First-principles data

Q: What does PET-OMat-S (machine-learned potential) give for Hf3MnN (space group Cmcm)?
A: The bulk modulus B is 166 GPa.

Task: estimate the r2SCAN result for La2RhSn4 (space group Amm2).
Answer: bulk modulus B 67 GPa